Simulation summary

PdSe (space group No. 131), pressure: 6 GPa | LDA | electronic density of states near the Fermi level (within about 0.2 eV): 0.280 states/eV per atom | mean Fermi velocity ⟨v_F⟩: 3.172 10⁵ m/s
Sn2S2SeTe (space group No. 156), constrained to the Zr2S2SeTe lattice | TM | electronic density of states near the Fermi level (within about 0.2 eV): 0.209 states/eV per atom
Ti4C3 (space group No. 65) | vdW-DF2 | electronic density of states near the Fermi level (within about 0.2 eV): 0.472 states/eV per atom
Bi3Sb2Se (space group No. 164), constrained to the Bi3Sb2Te lattice | HSEsol | electronic density of states near the Fermi level (within about 0.2 eV): 0.578 states/eV per atom
Ag3Mo (space group No. 47) | r²SCAN | electronic density of states near the Fermi level (within about 0.2 eV): 0.638 states/eV per atom | isotropically averaged Drude plasma energy: 4.634 eV | ρ_0λ averaged over transport directions: 14.30 10⁻¹⁶ Ω m²
GaNiTi (space group No. 107) | GGA-PBEsol | electronic density of states near the Fermi level (within about 0.2 eV): 0.951 states/eV per atom | mean Fermi velocity ⟨v_F⟩: 2.647 10⁵ m/s | arithmetic mean of the Voigt and Reuss shear moduli: 57.95 GPa | modulus of elasticity (Hill average): 154.8 GPa | elastic stiffness c11: 187.7 GPa | elastic stiffness c12: 140.6 GPa
AlY (space group No. 221) | r²SCAN+D3(BJ) | electronic density of states near the Fermi level (within about 0.2 eV): 0.319 states/eV per atom | mean Fermi velocity ⟨v_F⟩: 6.036 10⁵ m/s | isotropically averaged Drude plasma energy: 3.711 eV | ρ_0λ averaged over transport directions: 23.64 10⁻¹⁶ Ω m²
TiNbRu4Al2 (space group P4/mmm) | LAK | electronic density of states near the Fermi level (within about 0.2 eV): 0.629 states/eV per atom
Ni2Mo (space group No. 227) | GGA-PBEsol | electronic density of states near the Fermi level (within about 0.2 eV): 1.326 states/eV per atom | arithmetic mean of the Voigt and Reuss shear moduli: 130.4 GPa | modulus of elasticity (Hill average): 337.0 GPa | elastic stiffness c11: 437.4 GPa | elastic stiffness c12: 187.1 GPa | elastic stiffness c44: 134.0 GPa
TaHfSi2 (space group No. 123), constrained to the HfTaAl2 lattice | r²SCAN | electronic density of states near the Fermi level (within about 0.2 eV): 0.574 states/eV per atom | isotropically averaged Drude plasma energy: 6.547 eV | in-plane Drude plasma frequency: 6.496 eV | ω_p ∥ c: 6.647 eV | ρ_0λ averaged over transport directions: 8.981 10⁻¹⁶ Ω m² | ρλ perpendicular to the c-axis: 9.338 10⁻¹⁶ Ω m²
PdTi5 (space group No. 65), under uniaxial strain of +3% in the [100] direction | r²SCAN+SOC | electronic density of states near the Fermi level (within about 0.2 eV): 1.346 states/eV per atom | energy difference ΔE with respect to the unstrained lattice: 4.312 meV per atom | axial stress under uniaxial loading (tensile positive): 2.172 GPa
AgBaN2 (space group No. 123), constrained to the BaAgO2 lattice | r²SCAN | electronic density of states near the Fermi level (within about 0.2 eV): 1.172 states/eV per atom | mean Fermi velocity ⟨v_F⟩: 3.035 10⁵ m/s | isotropically averaged Drude plasma energy: 4.561 eV | in-plane Drude plasma frequency: 4.957 eV | ω_p ∥ c: 3.639 eV | ρ_0λ averaged over transport directions: 8.631 10⁻¹⁶ Ω m²